Computed values

r2SCAN run on Ge2Ti2VZr [P-4m2, tetragonal], -1% equibiaxial strain in (001) finished: electronic DOS in a window of about ±0.2 eV centered on the Fermi energy = 0.837 states/eV per atom
HSE06 run on Al2P4SiZn [I-42m, tetragonal] finished: computed Eg (direct) = 2.160 eV